Calculated properties

When Ti$_3$WZn$_2$ in P4/mmm, #123 is calculated with HSE06 hybrid DFT, the heat of formation is -0.13 eV/atom.